| crystal | symmetry | system | method | remark | result |
|---|---|---|---|---|---|
| CuAgGeS3 | #8 | -1.5% biaxial strain in the (001) plane | HSEsol | - | calculated band gap 0.67 eV |
| LiScSn2O6 | #146 | - | SevenNet-0+D3(BJ) (machine-learned potential) | without LO-TO splitting | top optical phonon 667 cm⁻¹ |